r2SCAN run on Sc₂TcNi(1 1 0) slab (P4/mmm) finished: surface energy = 1.84 J/m²
r2SCAN run on ZnBeS₂(1 0 0) slab (Pmc2₁) finished: surface energy = 0.52 J/m²
r2SCAN run on ZnIn₃N₄(1 1 1) slab (P4̄3m) finished: surface energy = 1.55 J/m²
r2SCAN run on LiBe2BO4 (I-4), (213) surface finished: surface energy = 1.44 J/m²
r2SCAN+rVV10 run on Na₄HgP₂(101̄1) slab (R3̄m) finished: surface energy = 0.36 J/m²
r2SCAN run on ScHf₂N₃(101̄2) slab (P3̄m1) finished: surface energy = 1.64 J/m²
r2SCAN run on LaTiO₂N(0 1 0) slab (Ima2) finished: surface energy = 1.30 J/m²
r2SCAN+rVV10 run on BaCu₂O₄(0 1 1) slab (Fmmm) finished: surface energy = 0.51 J/m²
r2SCAN run on LiGa₂(0 1 1) slab (Imma) finished: surface energy = 0.65 J/m²
r2SCAN run on Hf3Ti7O20 (P21/c), (301) surface finished: surface energy = 1.03 J/m²
r2SCAN run on Ag₄AsPS₆(1 3 1̄) slab (Cm) finished: surface energy = 0.26 J/m²
PBEsol run on CaSc₃V₂Mo₂C₈(101̄2) slab (P3m1) finished: surface energy = 2.16 J/m²